| Compound | Space group | Case | Functional | Result |
|---|---|---|---|---|
| CsAuSe2S | C2/c, #15 | - | PBEsol | lowest optical-branch frequency at the BZ center (negative for an imaginary mode) 24.45 cm⁻¹ |
| beta1-Ni3Si | - | Cd_{Si}, 1 of 8 replaced | r²SCAN | electronic density of states near the Fermi level (within about 0.4 eV) 0.752 states/eV per atom |
| KLiO (0 0 1) surface | Cmce, #64 | slab thickness = 9.6 Å | PBEsol | calculated Eg^dir 2.081 eV |
| Hf3S5Te | P3m1, #156 | Sb_{Te}, 1 of 4 replaced | r2SCAN+SOC | electronic density of states near the Fermi level (within about 0.4 eV) 0.183 states/eV per atom |